DFT results

amorphous gallium-zinc oxide (1:2 Ga:Zn), O atom (bonded to 1 Ga and 2 Zn; to 1 Ga and 3 Zn without the defect; 2.75 Å from the defect) at interstitial H (charge -1; as H on metal; nearest metals Zn at 1.6 Å, Zn at 1.8 Å, Ga at 3.2 Å, Ga at 3.4 Å and Zn at 3.5 Å) by DFT (r2SCAN) (remark: not checked against measurements; a learned potential made the glass; usually not the lowest form at this charge; includes a lasting rearrangement of the glass; without the cell's charged background, about 0.2 eV higher per unit of positive charge; with the core hole its sign may differ) => initial-state O 1s core-level binding energy shift relative to the O average in the defect-free film -0.49 eV, initial-state O 1s core-level shift (CLS) from the same atom's binding energy in the pristine structure -0.50 eV
amorphous Ga-Zn oxide (Ga:Zn = 2:1), O atom (bonded to 2 Ga and 1 Zn; 3.88 Å from the defect) at interstitial H (charge +1; as a hydroxyl; nearest metals Ga at 2.3 Å, Zn at 2.5 Å, Zn at 2.5 Å, Ga at 2.9 Å and Ga at 3.1 Å) by DFT (r2SCAN) (remark: not checked against measurements; a learned potential made the glass; without the cell's charged background, about 0.2 eV higher per unit of positive charge; with the core hole its sign may differ) => initial-state O 1s core-level binding energy shift relative to the O average in the defect-free film 0.34 eV, initial-state O 1s core-level shift (CLS) from the same atom's binding energy in the pristine structure 0.05 eV